First-principles data

LC-ωPBE-D3(BJ)/SMD//B3LYP-D4 gives the aqueous-phase oxidation of GeH(OH)₂-SiH₃ (a cluster representing SiGe) at the Ge-Si bond by the ClO⁻ ion (3 extra explicit H2O, [etchant] = 1 M, multistep oxidation pathway) (remark: this method missed its lab check; only the oxidant's O transfer was searched, and its Cl transfer may be much faster; ωB97M-V's barriers for Ge and SiGe are far above those from measured etch rates) a Gibbs free energy barrier at 25 °C (largest rise from the reactants or any preceding minimum) of 76.2 kJ/mol and a log10 of the pseudo-first-order Eyring rate constant per bond in s⁻¹ at 25 °C and 1 mol/L etchant of -0.6.
LC-ωPBE-D3(BJ)/SMD//B3LYP-D4 predicts that the aqueous cleavage of the Si-O bond of Si(OH)2-O in the ring Si(OH)2O(SiH2O) (a cluster model of strained SiO2) by two HF (3 extra explicit H2O, [preassociated etchant] = 1 M, associative alternative to the lowest-energy path found) (remark: this method missed its lab check) has a Gibbs free energy barrier at 25 °C (largest rise from the reactants or any preceding minimum) of 41.5 kJ/mol.